Y<sub>2</sub>ScTe<sub>2</sub> (1 0 0) surface [No. 127], 12.0 Å thick film by HSE12s => DOS within ~0.2 eV of E<sub>F</sub> 0.811 states/eV per atom
Au<sub>5</sub>Sn<sub>4</sub> (0 0 1) surface [No. 87], 8.1 Å thick film by HSE => computed bandgap 0.00 eV
HfMoN [No. 156], substitutional C impurity at the N site (CN), substituted fraction x = 1/9 by GGA-PBEsol => DOS within ~0.4 eV of E<sub>F</sub> 0.346 states/eV per atom
InGa<sub>4</sub>BAs<sub>6</sub> [No. 115] by r2SCAN+rVV10 => computed widest band gap in the vicinity of the Fermi level 0.550 eV, computed occupied-unoccupied gap 0.550 eV
Sc<sub>2</sub>Pt<sub>9</sub>Ni [No. 123], substitutional Au impurity at the Pt site (AuPt) (site 1 of 4), substituted fraction x = 1/18 by GGA-PBEsol (remark: doubtful) => net spin magnetic moment per cell 1.147 Bohr magnetons, maximum site-projected spin moment 0.333 Bohr magnetons
VPtB (0 0 1) surface [No. 63], 7.3 Å thick film by GGA-PBEsol => vacuum work function 4.61 eV
Cu2GeSTe2 [Cm] by GGA-PBEsol => DOS within ~0.4 eV of E<sub>F</sub> 0.301 states/eV per atom
HgSnSe (11-20) surface [No. 156], 8.3 Å thick film by DFT-LDA => electron affinity (EA) 3.75 eV